## PbGaF5 (space group No. 15)
AM05 results
hole mass (harmonic mean over directions): 2.309 m_e

## CsKSSe (space group P3m1)
HSE06 results
hole mass (harmonic mean over directions): 3.084 m_e